Calculated properties

With GGA-PBEsol, we obtain for substitutional Sb on the Sn site (3-fold site) in monoclinic Sr<sub>3</sub>Zn<sub>2</sub>Sn<sub>4</sub> (No. 12) (1 in 12) a density of states within about 0.4 eV of the Fermi energy of 0.306 states/eV per atom.